With RPBE ΔSCF on r2SCAN+rVV10 geometries, we obtain for a C atom (in C6H15NSi; bonded to H, N and 2 C; one of 2 alike) of reacted SiH3(NiPr2) (split into C6H15NSi (on Al and Ru) and 2 × H (on Ru)) on pristine RuAl (110) facet (areal coverage of 1.00 per square nanometer) (remark: its lab check passed, but had no case like this; other products may be lower) a C 1s core-level binding energy relative to EF (calibrated against one experimental peak) of 285.58 eV.
With HSE06 ΔSCF on r2SCAN+rVV10 geometries, we obtain for a C atom (bonded to 3 H and N; one of 2 alike) of intact adsorbed SiMe3(NMe2) on dried non-crystalline SiO2 with strained, surface-exposed Si and free OH at an areal density of 1.4 nm⁻² (areal coverage of 0.69 per square nanometer) (remark: its lab check passed, but had no case like this; one small patch, and a learned potential made the glass; the surface is metastable, as it has a lower form) a C 1s core ionization energy (relative to the vacuum level of the surface with no adsorbate, calibrated using one experimental peak) of 291.98 eV.
With r2SCAN ΔSCF on r2SCAN+rVV10 geometries, we obtain for a C atom (bonded to 3 H and C; one of 2 alike) of intact adsorbed Ru(EtCp)2 on Ru(0001), with a quarter layer of O in hcp hollows (2×2) (coverage 0.99 per nm²) (remark: its lab check passed, but had no case like this; the hole is probably overscreened in this small cell) a C 1s core-level binding energy relative to EF (calibrated against one experimental peak) of 284.86 eV.
Calculations on a C atom (bonded to 3 H and Si; one of 3 alike) of intact adsorbed SiMe3(OEt) on OH-terminated amorphous Al2O3 (7.2 OH nm⁻²) (areal coverage of 0.90 per square nanometer) with HSE06 ΔSCF on r2SCAN+rVV10 geometries (remark: its lab check passed, but had no case like this; one small patch, and a learned potential made the glass; the surface is metastable, as it has a lower form) yield a C 1s core ionization energy (relative to the vacuum level of the surface with no adsorbate, calibrated using one experimental peak) of 289.85 eV.
Calculations on a C atom (bonded to 3 H and Al; one of 2 alike) of intact adsorbed AlHMe2 on β-Si3N4(0001) with 6.0 NH2 and 6.0 NH per nm² (coverage 0.67 per nm²) with HSE06 ΔSCF on r2SCAN+rVV10 geometries (remark: its lab check passed, but had no case like this) yield a C 1s core ionization energy (relative to the vacuum level of the surface with no adsorbate, calibrated using one experimental peak) of 287.16 eV.
Calculations on a C atom (bonded to H and 2 O, and to Si of the surface) of intact adsorbed HCOOH on p(2×2) asymmetric-dimer reconstruction of clean Si(100) (areal coverage of 0.85 per square nanometer) with HSE06 ΔSCF on r2SCAN+rVV10 geometries (remark: at best metastable, as a reacted form is lower) yield a C 1s core ionization energy (relative to the vacuum level of the surface with no adsorbate, calibrated using one experimental peak) of 291.47 eV.
Calculations on a C atom (in C6H13S; bonded to 3 H and C) of reacted HexSH (split into C6H13S (on Mo) and H (on Mo)) on Mo(110) surface with a 1/2 ML (2×1) oxygen overlayer in threefold sites (areal coverage of 0.89 per square nanometer) with r2SCAN ΔSCF on r2SCAN+rVV10 geometries (remark: its lab check passed, but had no case like this; other products may be lower; the hole is probably overscreened in this small cell) yield a C 1s core-level binding energy relative to EF (calibrated against one experimental peak) of 284.43 eV.
With r2SCAN ΔSCF on r2SCAN+rVV10 geometries, we obtain for a C atom (bonded to H, N and C, and to Hf of the surface) of intact adsorbed pyrrole on hydroxylated monoclinic HfO2(-111) surface (2.3 terminal OH/nm², 2.3 bridging OH/nm²) (areal coverage of 0.76 per square nanometer) (remark: its lab check passed, but had no case like this) a C 1s core ionization energy (relative to the vacuum level of the surface with no adsorbate, calibrated using one experimental peak) of 290.16 eV.
With PBEsol ΔSCF on r2SCAN+rVV10 geometries, we obtain for a C atom (bonded to 3 H and Al; C-Al 1.95 Å) of intact adsorbed AlMe2Cl on OH-terminated amorphous InGaZnO4 (6.9 OH nm⁻²) (areal coverage of 0.86 per square nanometer) (remark: its lab check passed, but had no case like this; one small patch, and a learned potential made the glass; the surface is metastable, as it has a lower form; a bond of the surface opens) a C 1s core ionization energy (relative to the vacuum level of the surface with no adsorbate, calibrated using one experimental peak) of 288.22 eV.
Calculations on a C atom (bonded to 3 H and N; one of 2 alike) of intact adsorbed 1,3-dimethylimidazol-2-ylidene on bare Cu(111) (coverage 1.14 per nm²) with r2SCAN ΔSCF on r2SCAN+rVV10 geometries (remark: its lab check passed, but had no case like this; the hole is probably overscreened in this small cell) yield a C 1s core-level binding energy relative to EF (calibrated against one experimental peak) of 286.26 eV.